Calculated properties

gaseous MoHCl3(thf)2, thf: tetrahydrofuran | r2SCAN-D4//PBE0-D3(BJ) | energy of the BS singlet above the triplet 50.0 kJ/mol
gaseous MoOF2 | r2SCAN-D4//PBE0-D3(BJ) | energy of the broken-symmetry singlet relative to the triplet 17.6 kJ/mol
gaseous WHF3 | ωB97M(2)//PBE0-D3(BJ) | energy of the BS singlet above the triplet 35.5 kJ/mol
gaseous Ru(mmp)2, mmp: 1-methoxy-2-methyl-2-propoxo | ωB97M(2)//PBE0-D3(BJ) | energy of the BS singlet above the triplet 6.2 kJ/mol